DFT results

According to DFT (r2SCAN), Pd4InSb3 in Imm2 has a volume per atom of 20.4 Å^3/atom.
At the r2SCAN+rVV10 shifted to the HSE06 gap level, ZnAu$_{2}$(CN)$_{8}$·8H$_{2}$O in No. 2 shows a n$_{∞}$ of 1.61, a high-frequency dielectric constant of 2.59, a 589 nm refractive index of 1.63, an optical anisotropy Δn in the long-wavelength limit of 0.199, a birefringence (λ = 589 nm) of 0.210 and an Abbe value of 47.
According to r2SCAN+rVV10, C$_{15}$H$_{18}$N$_{2}$ in No. 2 has a band gap pressure coefficient of -92.6 meV/GPa, a calculated band gap volume deformation potential of 0.99 eV, a calculated logarithmic volume derivative of the minimum direct bandgap of 0.92 eV and a B of 10.6 GPa.
According to r2SCAN+U, alluaudite-type NaMn$_{3}$(HPO$_{4}$)$_{2}$(PO$_{4}$) has a number of 3d electrons per manganese atom in filled states of 5.2, an occupied Mn 3d band centre relative to the VBM of -2.40 eV, a number of 1s electrons per hydrogen atom in filled states of 0.4, an occupied H 1s band centre relative to the VBM of -9.33 eV, a number of 3p electrons per phosphorus atom in filled states of 1.1 and an occupied P 3p band centre relative to the VBM of -6.63 eV.
At the hybrid DFT (HSE06) level, BaLaCuSeS$_{2}$ in No. 63 shows a calculated smallest direct gap of 2.32 eV and a calculated SOC-corrected band gap of 2.15 eV.
According to hybrid DFT (HSE06), Fe(OH)Br in No. 12 has a size of the largest magnetic moment inside any iron atomic sphere of 3.44 Bohr magnetons.
According to DFT (r2SCAN), YCoAl in P-62m has a net magnetization of 0.00 Bohr magnetons per atom.
At the DFT (r2SCAN) level, Cr$_{3}$Pd$_{12}$Au in No. 123 shows a number of 3d electrons per chromium atom in filled states of 4.8, an occupied Cr 3d band centre relative to E$_{F}$ of -1.87 eV, a number of 4d electrons per palladium atom in filled states of 9.3, an occupied Pd 4d band centre relative to E$_{F}$ of -2.69 eV, a number of 5d electrons per gold atom in filled states of 9.7 and an occupied Au 5d band centre relative to E$_{F}$ of -4.07 eV.